Simulation summary

With r2SCAN+rVV10, we obtain for a surface Co atom (bonded to 9 Co, and to C of the adsorbate; level with the adsorbate-free surface's top heavy atom; one of 5 alike) beside reacted Pt(MeCp)Me3 (split into C7H10Pt (on Co) and 2 × CH3 (on Co)) on adsorbate-free Co (0001) facet (areal coverage of 1.19 per square nanometer) (remark: other products may be lower) a Co-Co bond length (min) of 2.37 Å, a largest bond length d(Co–Co) of 2.53 Å and a surface–adsorbate Co–C bond length of 2.16 Å.